DFT results

| formula | symmetry | case | functional | remark | result |
|---|---|---|---|---|---|
| tetragonal Pt<sub>5</sub>InP | P4/mmm | neutral antisite In on the P sublattice, 28-atom cell, from the pure elements | PBE | - | energy of formation 1.9 eV |
| VWS3Se | P3m1 | substitutional bismuth on the selenium site, 1 in 4 | HSE06 | - | largest atomic spin magnetic moment 0.997 μ_B |
| cubic Ag<sub>3</sub>Pt | Pm-3m | - | r2SCAN | - | K<sub>0</sub> 137 GPa |
| tetragonal HfNi<sub>2</sub>Si<sub>2</sub> | I4/mmm | - | PBE | - | V/N 14 Å³ per atom |
| orthorhombic InAl<sub>2</sub>P<sub>2</sub>As (010) surface | Imm2 | 12.0 Å film | MACE-MPA-0+D3(BJ) (machine-learned potential) | - | surface energy γ 1.1 J/m2 |
| rhombohedral Ca<sub>3</sub>SiGe<sub>5</sub> | R3 | - | PET-OMat-S (machine-learned potential) | - | V/N 23 Å³ per atom |
| monoclinic Ge<sub>6</sub>SnSi | Pm | - | PBEsol | - | formation energy 0.1 eV atom⁻¹ |
| monoclinic MgCd<sub>2</sub>SeTe<sub>2</sub> (010) surface | Cm | 6.7 Å film | PBE | doubtful: it includes the strain energy of another functional's geometry | surface energy γ 0.3 J/m2 |